First-principles data

According to ωB97M-V/SMD//B3LYP-D4 with no outer waters, [Sn(C2H6O7P2)(H2O)3](aq) (roughly square pyramidal, singlet, ligand bound by 2 phosphoryl O, protonated at alcohol O and phosphoryl O ×2; ligand, in any protonation state: 1-hydroxyethane-1,1-diphosphonate) has a lowest Wiberg bond order from Sn to the ligand's phosphoryl O of 0.41, a highest Wiberg bond order from Sn to the ligand's phosphoryl O of 0.44, a lowest Wiberg bond order from Sn to water of 0.14 and a highest Wiberg bond order from Sn to water of 0.27.